First-principles data

Formula	Symmetry	Case	Theory	Average effective mass of holes in HSE06 neglecting spin–orbit interaction [m_0]
Ba24AuIn16P31	P1	carriers: holes	HSE06 without spin-orbit coupling, averaged at 300 K, over all directions	2.39